According to PBE, orthorhombic Co4HfZrSi4 (#65) (+3% uniaxial strain along [010]) has a unit-cell parameter a of 5.241 Å, a b lattice parameter of 9.925 Å, a length of lattice vector c of 5.240 Å, a volumetric mass density of 7.527 g/cm3, a mean nearest-neighbor separation of 2.379 Å and a min. Zr–1NN distance of 2.881 Å.

At the MACE-MPA-0 (machine-learned potential) level, BaCaHf2O6 (I4mm) (remark: without LO-TO splitting) shows a highest phonon wavenumber at q = 0 (without LO–TO splitting) of 796 cm^-1.

According to r2SCAN, hexagonal Li2AgP (#194) (at 4.5 GPa) has a mean atomic volume of 14 Å³/atom.

At the PBEsol level, rhombohedral Pb5As (#155) (on the lattice of Pb5Sb) shows a mean density of states in a window of roughly ±0.2 eV centred on EF of 0.550 states/eV per atom.

At the r2SCAN level, rhombohedral Zn2SeTe (#160) (+3% uniaxial strain along [0001]) shows a strain-induced change in total energy of 6.173 meV per atom and a σ (uniaxial, tension positive) of 2.623 GPa.

At the r2SCAN+rVV10 level, Ge3Hf3N8 (C2) shows a hole effective mass (harmonic mean over directions) of 0.942 m0.

According to PBEsol, rhombohedral NbMoGa10 (#148) (on the lattice of NbMoAl10) has a mean nearest-neighbor separation of 2.694 Å and a mean bond length between the Ga site and its 12 nearest neighbours of 2.811 Å.

At the SevenNet-l3i5 (machine-learned potential) level, tetragonal CoCuAl2 (#123) (at 4 GPa) (remark: doubtful: it relaxed to a cell whose proportions differ from the given one's by over 8%) shows a mean atomic volume of 12 Å³/atom.